{"compound": "ordered Sn0.5Si0.5O2", "space_group": "C2, No. 5", "system": "pressure: 3 GPa", "method": "HSE06", "theoretical band-gap energy [eV]": 4.8}
{"compound": "B2 MgRh", "method": "r2SCAN", "near-Fermi-level density of states (DOS, window half-width ≈ 0.2 eV) [states/eV per atom]": 0.485, "Voigt–Reuss–Hill shear modulus [GPa]": 65.87, "polycrystalline Young's modulus (Hill) [GPa]": 169.0, "elastic stiffness coefficient c11 [GPa]": 196.5, "elastic stiffness coefficient c12 [GPa]": 96.51, "elastic stiffness coefficient c44 [GPa]": 79.23}